Compound; Case; Method; Remark; Mo 3d5/2 binding energy (referenced to the Fermi level, calibrated to one measured line) [eV]; Molybdenum 3d5/2 core-electron binding energy shift (ΔCEBE) from the same level in the substrate [eV]; Initial-state contribution to the Mo 3d5/2 core-level shift relative to the substrate peak [eV]; Final-state contribution to the Mo 3d5/2 core-level shift relative to the substrate peak [eV]
bare Mo(110) surface; "surface Mo atom (bonded to 10 Mo, and to Ru of the adsorbate; 0.1 Å above the adsorbate-free surface's top heavy atom; one of 4 alike) beside the adsorbed product of the step RuCp2 → Ru(C5H5)* + C5H5*, areal coverage of 0.89 per square nanometer"; r²SCAN ΔSCF on r²SCAN+rVV10 geometries; "its lab check passed, but had no case like this; the product may have lower forms"; 227.80; -0.09; -0.10; 0.01